First-principles data

Hf3Si2 (space group P4/mbm), (100) surface, 17.4 Å film | SevenNet-0 (machine-learned potential) | surface energy γ 2.36 J/m²
Cd6STe5 (space group C222), substitutional As impurity at the Te site (As_Te) (site 1 of 3), 1 in 20 | r²SCAN | lattice parameter a 6.431 Å | length of lattice vector b 19.20 Å | lattice parameter c 6.426 Å | doped-site bond distance d_avg, averaged over the 4 nearest neighbours 2.593 Å | ΔV_atom/V_atom -1.007 %
ScIn4N5 (space group Cm), (010) surface, 3.5 Å film | r²SCAN | calculated band gap 1.35 eV
KOsOCl4 (space group C2/m) | vdW-DF2 | average DOS within approximately ±0.2 eV of the Fermi level 0.954 states/eV per atom
wolframite-type TaGaO4(010) surface, 5.6 Å film | r2SCAN+rVV10 (remark: doubtful: the cells may differ in a second way, such as a distortion that only some of them made, so their differences needn't come from the stated change) | calculated lowest direct bandgap 4.392 eV
KGaH2 (space group Cmcm), (001) surface, 18.0 Å film | HISS (remark: doubtful: it includes the strain energy of another functional's geometry) | surface energy γ 0.74 J/m²
Mg3Ir2RhIn3 (space group P-62m) | PBEsol | average DOS within approximately ±0.2 eV of the Fermi level 0.392 states/eV per atom | VRH shear modulus G 44.29 GPa | E_Hill 118.0 GPa | c11 202.3 GPa | c12 115.5 GPa | c13 73.54 GPa
Al7Zn2 (space group P-31m), substitutional Cd impurity at the Zn site (Cd_Zn), 1 in 6 | PBEsol (remark: doubtful) | average DOS within approximately ±0.4 eV of the Fermi level 0.338 states/eV per atom
SnSi3 (space group P-4m2), As substituting for Sn (site 2 of 2), 1 in 6 | BEEF-vdW | calculated largest Eg near the Fermi energy 0.374 eV | calculated E_LUMO − E_HOMO 0.000 eV
Hf2Ti5C2N5 (space group P-1), neutral N-site vacancy (V_N) (next to 6 Ti), 28-atom cell, from the pure elements | r2SCAN-L (remark: doubtful: it includes the strain energy of another functional's geometry) | ΔEf 3.24 eV
Ge3Si6C (space group R3m) | SevenNet-l3i5 (machine-learned potential) | bulk elastic modulus 83 GPa
Ca2IrCuN (space group P4/mmm), neutral Cu interstitial, 30-atom cell, from the pure elements | HSE06 (remark: doubtful: it includes the strain energy of another functional's geometry) | ΔEf 1.24 eV
CoMo5Ta6 (space group Immm) | PBEsol | formation energy -0.18 eV per atom
CdCl2-type NiO2 | LAK | electron effective mass m* 0.90 m₀
Pt3Ni3CoFe (space group C2/m) | EAM (force field) (remark: doubtful: the cell and its end members may not have kept one structure) | ΔE_mix vs. Fm-3m FeCoPt6 and Fm-3m FeCoNi6 -76.30 meV atom⁻¹
Sr2LaInTe4 (space group P2/m), I substituting for Te (next to 2 In, 1 La and 3 Sr), 1 in 16 | PBEsol | energy of substitution -0.29 eV
Ca5Ag (space group C2/m), (100) surface, 12.1 Å film | HSE06 (remark: doubtful: it includes the strain energy of another functional's geometry) | surface energy γ 0.49 J/m²
In2Zn3Ge3N8 (space group Pm), substitutional As impurity at the N site (As_N) (site 2 of 8), 1 in 16 | SevenNet-0+D3(BJ) (machine-learned potential) | energy of substitution 2.07 eV
Al6Pt2CaSr (space group Amm2) | r²SCAN | speed of sound (shear waves, polycrystal) 2.608 km s⁻¹ | θD^el 318.4 K
Ge3Si (space group R-3), neutral Si vacancy, 64-atom cell | HSEsol | average DOS within approximately ±0.4 eV of the Fermi level 0.112 states/eV per atom
AgSn2As3 (space group Cc) | PET-OMat-S (machine-learned potential) | VRH shear modulus G 16.39 GPa | E_Hill 44.09 GPa | VRH Poisson's ratio 0.345 | polycrystalline longitudinal sound velocity 3.568 km s⁻¹ | speed of sound (shear waves, polycrystal) 1.735 km s⁻¹ | θD^el 189.0 K
AlCu2(001) surface (space group Cmcm), 10.6 Å film | PBEsol | average DOS within approximately ±0.2 eV of the Fermi level 0.293 states/eV per atom
Ti2Mo2Ru (space group I4/mmm), Mg substituting for Ti, 1 in 10 | PBEsol | energy of substitution 1.88 eV
Nb3Ti4C3N4 (space group I4mm), substitutional P impurity at the N site (P_N) (next to 1 Nb and 5 Ti), 12.5% P | PBEsol | average DOS within approximately ±0.4 eV of the Fermi level 0.403 states/eV per atom
Zn4Ca2GeSi3 (space group C222), substitutional As impurity at the Si site (As_Si) (5-fold site), 1 in 9 | r²SCAN | lattice parameter a 5.965 Å | length of lattice vector b 5.947 Å | lattice parameter c 10.41 Å | doped-site bond distance d_avg, averaged over the 5 nearest neighbours 2.610 Å | ΔV_atom/V_atom 1.096 %
W2B (space group I4/mcm), (101) surface, 3.6 Å film | AM05 | average DOS within approximately ±0.2 eV of the Fermi level 0.709 states/eV per atom
Al2ScYO6 (space group Pmn2_1) | PBEsol | atomic volume 9.7 Å^3/atom
Ta8Nb (space group I4/mmm) | SevenNet-l3i5 (machine-learned potential) | bulk elastic modulus 195 GPa
NbS2 (space group R-3m), sheet, 4 layers | r2SCAN+D3(BJ) | calculated band gap 0.00 eV; vs expt.: bulk NbS2 (phase not stated): band gap = 0 eV (a metal, no gap)
Rh5MoV4 (space group P4/mmm) | LDA (VWN) | average DOS within approximately ±0.4 eV of the Fermi level 1.030 states/eV per atom
SnPtS2Te2 (space group Pm), Br substituting for Te (next to 1 Pt and 2 Sn), 1 in 8 | r2SCAN+D3(BJ) | calculated largest Eg near the Fermi energy 0.288 eV | calculated E_LUMO − E_HOMO 0.000 eV
Cu2Ti4O (space group Fd-3m), substitutional Cd impurity at the Cu site (Cd_Cu), 1 in 8 | PBEsol+DMFT | largest long-lived d-shell local moment in the paramagnetic state 0.444 μ_B | instantaneous d-shell moment (maximum over sites) 1.699 μ_B